Computed values

r2SCAN meta-GGA predicts that the (1 0 0) surface plane of orthorhombic CdZn2S3 [Imm2] (3.9 Å film) has a calculated Eg (direct) of 2.947 eV.
vdW-DF-C09 gives a neutral Nb vacancy (next to 5 Al, 7 Co and 4 Nb) in NbCoAl [Amm2] (36-atom cell, from the pure elements) (remark: doubtful: it includes the strain energy of another functional's geometry) an energy of formation of 3.2 eV.
SevenNet-l3i5 (machine-learned potential) gives the (001) surface of AuAg [Pmma] (15.0 Å film) a surface energy per unit area of 0.6 J/m².
MS-PBEl gives a neutral Ti monovacancy in trigonal Ba3NbTi2O9 [P-3m1] (30-atom cell, from the pure elements) (remark: doubtful: it includes the strain energy of another functional's geometry) an energy of formation of 9.7 eV.
DFT-LDA gives the (0 1 0) surface plane of monoclinic VNiGe [P21/m] (10.1 Å film) a density of states within about 0.2 eV of the Fermi energy of 0.789 states/eV per atom.
HSE12s gives Pt8Sn [I4/mmm] a density of states within about 0.2 eV of the Fermi energy of 0.769 states/eV per atom.
HSE06 hybrid DFT gives a (10-10)-oriented film of Sr2Cu3Al6 (about 13 Å thick (on the ordered crystal's own axes), with Ag for the outermost Cu) (remark: doubtful) a density of states within about 0.2 eV of the Fermi energy of 0.285 states/eV per atom.
r2SCAN meta-GGA predicts that orthorhombic PdZn5 [Amm2] has a density of states within about 0.2 eV of the Fermi energy of 0.249 states/eV per atom.